Calculated properties

## CrBr2Cl (C2/m)
r²SCAN+rVV10 results
ΔEf: -1.24 eV atom⁻¹

## zincblende MgSe(211)
r2SCAN results
surface energy γ: 0.71 J/m²

## CuHg2BSe4 (I-42m)
HSE06 results
computed direct gap Eg^dir: 0.85 eV
computed Eg (with SOC): 0.74 eV

## mu-Nb6Co7
r2SCAN results
remark: the magnetic order is undecided
maximum local moment m_max: 1.90 Bohr magnetons
saturation magnetization: 0.00 T
absolute DOS spin polarization at EF: 0.00 %
energetic preference for ferromagnetism over the lowest-lying alternative ordering: -4 meV per magnetic atom